Computed values

asymmetric Σ51 (1 -4 0)/(-10 -2 7) grain boundary (48.9°) in bcc Mo with an interstitial C atom, site ranked 50 of 123 from the most stable by a learned potential, 0.81 solute atoms per nm² by DFT-r2SCAN -> closest C-Mo approach 2.08 Å, q_Bader(C solute) -1.49 e, Voronoi polyhedron volume of the C impurity 10.9 Å³